Computed values

PBEsol predicts that Be2ZnCd2SSe4 in Cc (P1 order with 58% unlike pairs) has a calculated E_gap of 1.56 eV. HSE06 gives Ti2ZrSe2Te4 in P3m1 (+1.6% biaxial strain in the (0001) plane) a calculated E_gap of 0.00 eV. DD-r²SCANH gives CH8N4O4S in P-1 (under 0.5 GPa) a calculated E_gap of 9.50 eV. PBEsol predicts that Ti3Pd5 in P4/mmm (under 10 GPa) has a calculated E_gap of 0.00 eV. HSE06 predicts that CoCuAg in I4mm (under 8 GPa) has a calculated E_gap of 0.00 eV. vdW-DF-cx gives BaSr2Ti3O9 in P4/mmm a calculated E_gap of 1.80 eV. r²SCAN+SOC gives Ir2Pd2CoNi3Si4 in Fmm2 a calculated E_gap of 0.00 eV. SOGGA11 gives SrRuNi3O8 in R-3m a calculated E_gap of 0.00 eV. HSE06 predicts that CsBrCl2 in P6_3/mmc has a calculated E_gap of 3.99 eV. HSE06 predicts that NbSTe in Cm (under 3 GPa) has a calculated E_gap of 0.00 eV. PBEsol predicts that FeAu3Cu in C2/c has a calculated E_gap of 0.00 eV. HSE06+D3 gives AsCl5 in C2/m a calculated E_gap of 2.30 eV. LDA gives V2Sn3Se10 in P-3m1 (under 4 GPa) a calculated E_gap of 0.00 eV. HSE06+D3(BJ) gives HfTe in P4/nmm (+1.2% equibiaxial strain in (001)) (remark: doubtful: it relaxed to a cell whose proportions differ from the given one's by over 8%) a calculated E_gap of 0.00 eV. HSE06 gives Y5AgSe8 in I-4 ([001], [100] shear strain component = +1.12%) a calculated E_gap of 2.34 eV. HSE06+D3(BJ) gives TiNBr in R-3m (+1.5% biaxial (0001) strain at constant perpendicular cell length) a calculated E_gap of 1.53 eV. HSE06 gives Ta4Ru2NiAl9 in P4mm a calculated E_gap of 0.00 eV. r2SCAN gives MnFe7B8 in Cm a calculated E_gap of 0.00 eV. evGW0@r²SCAN gives Mg2Ti2Ir2InAl in P-4m2 a calculated E_gap of 1.24 eV. HSE06 gives Ru3Ir2NiAl2 in P4/mmm a calculated E_gap of 0.00 eV. HSE06 predicts that Pb2LaBiO6 in C2/m (lattice fixed to that of Ba2LaBiO6) has a calculated E_gap of 2.36 eV. HISS gives Ba6Bi3N2 in I4/mmm (+1% uniaxial deformation along [110]) (remark: doubtful: it relaxed to a cell whose proportions differ from the given one's by over 8%) a calculated E_gap of 0.00 eV. r2SCAN gives Sc4Hf2TlIn in P4/mmm (+1.5% biaxial strain in the (001) plane, other dimensions held) a calculated E_gap of 0.00 eV. N12 predicts that RhSb2 in P2_1/c (+2.4% uniaxial deformation along [100]) has a calculated E_gap of 0.00 eV.